Ba3AgAs4 (space group Immm) was studied in r²SCAN+rVV10, where its CIE L* equals 63, its colour parameter a* equals 8, its b* (CIELAB color) equals 0.00 and its C* (CIELAB color) equals 8.
BaPdSn2 (space group R-3m) was studied in r²SCAN, where its CIE L* equals 70, its colour parameter a* equals 2, its b* (CIELAB color) equals 1 and its C* (CIELAB color) equals 2.